tetragonal In2GaPAs2 [#115] by PET-MAD-S 1.6+D3(BJ) (machine-learned potential) → elastic constant C44 42.97 GPa, Poisson's ratio (Hill average) 0.282, Vickers hardness (empirical estimate) 4.883 GPa, longitudinal speed of sound in a polycrystal 4.492 km/s, transverse speed of sound in a polycrystal 2.475 km/s, elastic Debye temperature 280.2 K
zinc-blende aluminum phosphide, -1.6% uniaxial strain parallel to [110] by r2SCAN (remark: without LO-TO splitting) → highest zone-center phonon frequency 445 cm-1; vs measured: unstrained AlP (zincblende, F-43m): zone-centre TO phonon 54.5 meV, or 440 cm⁻¹
hexagonal Ba2Ag2CS [#187] by r2SCAN → lattice constant a 4.328 Å, lattice constant c 8.835 Å, density 6.192 g/cm³, mean distance to the nearest neighbour 2.710 Å
GeSiC2 [P3m1], +1.2% biaxial strain in the (11-20) plane by GFN1-xTB (tight binding) → energy relative to the unstrained cell 4.353 meV/atom, mean in-plane stress, positive in tension 4.833 GPa
TiSiO4 [P2] by B3LYP → calculated band gap 6.0 eV
orthorhombic BaSrZrRuO6 [#47] by SevenNet-0 (machine-learned potential) → volume 14 Å³/atom
6H-zinc sulphide by PBE → hole mass (harmonic mean over directions) 0.398 m_e; vs measured: ZnS (phase not stated): hole mass 0.59 m_e
hexagonal Sc2InGaS6 [#187] by MACE-MPA-0 (machine-learned potential) → volume 22 Å³/atom
hexagonal MnZn3 [#187] by LDA (remark: not the ground state; doubtful) → formation energy 0.1 eV/atom
tetragonal ZrTa2 [#139] by PBEsol → lattice constant a 3.348 Å, lattice constant c 10.25 Å, density 13.10 g/cm³, mean distance to the nearest neighbour 2.845 Å
monoclinic GeSiO4 [#5], under biaxial strain of +1.5% in the (001) plane, other dimensions fixed by PBE → energy relative to the unstrained cell 1.042 meV/atom, mean in-plane stress, positive in tension 1.028 GPa
cubic FeRu [#221] by LDA (remark: not the ground state) → formation energy 0.2 eV/atom
trigonal Au3Ag4In5 [#156] by r²SCAN+rVV10 → calculated band gap 0.0 eV
monoclinic LaAs3O8 [#8] by PBEsol → shortest distance from O to its first shell of neighbours 1.702 Å, longest distance from O to its first shell of neighbours 2.067 Å
rhombohedral Ag2I3 [#167], P = 4.5 GPa by GFN1-xTB (tight binding) → calculated band gap 0.0 eV
rhombohedral KNbO3 [R3m], -2% uniaxial strain along [0001] by PET-MAD-S 1.6 (machine-learned potential) → energy relative to the unstrained cell 3.039 meV/atom, uniaxial stress, positive in tension -3.797 GPa